Simulation summary

an As dangling bond (backed by one As, one Ga and one In) near the interface of Al2O3 on As-terminated In0.5Ga0.5As(001), 1.3 Å into the In0.5Ga0.5As from interface 1, the upper As-terminated (001) face of In0.5Ga0.5As against Al2O3, total charge 0, reaction: As• + H2 → As-H + H by r2SCAN + transition-state theory with a kT/h prefactor (remark: one path at one site in one model; the released atom ends up bonded, not free; the reactants have a lower arrangement; not checked against measurements) → log10 of the ZPE-corrected forward rate constant in s⁻¹ at 125 °C 2.6, log10 of the ZPE-corrected forward rate constant in s⁻¹ at 400 °C 7.0